DFT results

We ran DFT (LDA) on a neutral Ga interstitial in GaAlN2 [P3m1] (36-atom cell) and found that its net μ_spin per cell is 1 μ_B and its max. atomic spin moment m_s is 0.055 μ_B.

We ran DFT (LDA) on the neutral point defect V_{Sc} (site 2 of 2) in Sc3Al2N5 [C2/m, No. 12] (30-atom simulation cell) (remark: doubtful: the moment doesn't fit the electron count, so bands are partly filled on this k-mesh) and found that its net μ_spin per cell is 1.145 μ_B and its max. atomic spin moment m_s is 0.343 μ_B.

We ran DFT-PBE on the point defect C_{N} (site 1 of 4) in Ga3AlN4 [Pm, No. 6] (x_C = 12.5%) (remark: doubtful: the moment doesn't fit the electron count, so bands are partly filled on this k-mesh) and found that its net μ_spin per cell is 0.566 μ_B and its max. atomic spin moment m_s is 0.152 μ_B.

When the point defect N_{O} (6-fold site) in hexagonal yttrium sesquioxide [P-3m1, No. 164] (x_N = 16.7%) is calculated with DFT (r2SCAN), the net μ_spin per cell is 1.001 μ_B.

We ran DFT (r2SCAN) on the neutral point defect V_{B} in c-boron monophosphide (54-atom simulation cell) (remark: doubtful) and found that its net μ_spin per cell is 0.185 μ_B and its max. atomic spin moment m_s is 0.013 μ_B.

We ran DFT-PBE on the neutral point defect V_{Zn} (site 1 of 4) in CdZn4S4Se [Cm, No. 8] (30-atom simulation cell) (remark: doubtful) and found that its net μ_spin per cell is 0.221 μ_B and its max. atomic spin moment m_s is 0.034 μ_B.

We ran DFT (LDA) on the point defect As_{Se} in B1 strontium monoselenide (on 1 of 16 sublattice sites) and found that its net μ_spin per cell is 0.994 μ_B and its max. atomic spin moment m_s is 0.402 μ_B.

When the neutral point defect V_{As} (site 2 of 2) in Al4PAs2Sb [R3m, No. 160] (32-atom simulation cell) is calculated with MS2 (remark: doubtful), the net μ_spin per cell is 0.332 μ_B and the max. atomic spin moment m_s is 0.028 μ_B.

We ran PBE+D3(BJ) on the point defect C_{N} (site 4 of 8) in GeSi2N4 [Pm, No. 6] (on 1 of 16 sublattice sites) and found that its net μ_spin per cell is 1 μ_B and its max. atomic spin moment m_s is 0.564 μ_B.

When the point defect C_{N} (site 4 of 4) in GaAl5N6 [R3, No. 146] (x_C = 4.17%) is calculated with DFT-PBEsol, the net μ_spin per cell is 0.999 μ_B and the max. atomic spin moment m_s is 0.276 μ_B.

When the point defect In_{Si} (site 6 of 13) in Ge3Si13 [Cm, No. 8] (on 1 of 26 sublattice sites) is calculated with DFT-PBE (remark: doubtful), the net μ_spin per cell is 0.117 μ_B and the max. atomic spin moment m_s is 0.012 μ_B.

When the point defect O_{N} (next to 1 Al and 3 Sc) in ScAlN2 [P3m1, No. 156] (on 1 of 18 sublattice sites) is calculated with DFT (r2SCAN) (remark: doubtful), the net μ_spin per cell is 0.481 μ_B and the max. atomic spin moment m_s is 0.031 μ_B.

We ran DFT (r2SCAN) on the point defect Ga_{Zn} in Mg4ZnO5 [R-3m, No. 166] (on 1 of 4 sublattice sites) (remark: doubtful) and found that its net μ_spin per cell is 0.125 μ_B and its max. atomic spin moment m_s is 0.032 μ_B.

When the point defect N_{O} in MgZnO2 [R-3m, No. 166] (on 1 of 14 sublattice sites) is calculated with WC, the net μ_spin per cell is 1 μ_B and the max. atomic spin moment m_s is 0.468 μ_B.

We ran vdW-DF-C09 on the neutral point defect V_{N} in FeOCl-type titanium nitride iodide (24-atom simulation cell) (remark: doubtful) and found that its net μ_spin per cell is 0.000 μ_B and its max. atomic spin moment m_s is 0.000 μ_B.

We ran DFT-PBEsol on a neutral In vacancy (site 1 of 2) in In2GaAlN4 [I-4] (under +1.5% of biaxial strain in the (001) plane, 32-atom cell) and found that its net μ_spin per cell is 0.999 μ_B and its max. atomic spin moment m_s is 0.165 μ_B.

When the neutral point defect V_{B} in a sheet of boron nitride (BN) (biaxial strain ε_∥ = +1.6%, cell size 32 atoms) is calculated with DFT-PBE, the net μ_spin per cell is 3 μ_B and the max. atomic spin moment m_s is 0.545 μ_B.

When Bi substituting for Te (site 1 of 2) in In3GaTe2Se2 [P3m1] (1 in 8) is calculated with r2SCAN+D3(BJ) (remark: doubtful: the moment doesn't fit the electron count, so bands are partly filled on this k-mesh), the net μ_spin per cell is 0.556 μ_B and the max. atomic spin moment m_s is 0.170 μ_B.

When the point defect N_{O} (site 2 of 2) in Mg2TiGeO6 [R3, No. 146] (on 1 of 24 sublattice sites) is calculated with r2SCAN+D3(BJ)-ATM, the net μ_spin per cell is 1 μ_B and the max. atomic spin moment m_s is 0.612 μ_B.

When the point defect C_{N} (site 1 of 2) in Li4H3ZnN3 [Imm2, No. 44] (x_C = 16.7%) is calculated with revPBE, the net μ_spin per cell is 1 μ_B and the max. atomic spin moment m_s is 0.213 μ_B.

We ran DFT-PBEsol on the point defect N_{O} (next to 2 Hf) in Ba2HfZrO6 [P4/mmm, No. 123] (on 1 of 18 sublattice sites) and found that its net μ_spin per cell is 1.002 μ_B.

When the neutral point defect V_{S} (site 2 of 3) in Hf2S3Se [P3m1, No. 156] (24-atom simulation cell) is calculated with DFT-PBE (remark: doubtful: the moment doesn't fit the electron count, so bands are partly filled on this k-mesh), the net μ_spin per cell is 1.129 μ_B and the max. atomic spin moment m_s is 0.369 μ_B.

We ran DFT-PBEsol on the point defect N_{O} (site 1 of 2) in GeSiO4 [C222_1, No. 20] (x_N = 12.5%) and found that its net μ_spin per cell is 1 μ_B and its max. atomic spin moment m_s is 0.541 μ_B.

We ran r2SCAN+D3(BJ) on a neutral As vacancy in zinc-blende GaAs [F-43m] (32-atom cell) (remark: doubtful) and found that its net μ_spin per cell is 0.316 μ_B and its max. atomic spin moment m_s is 0.021 μ_B.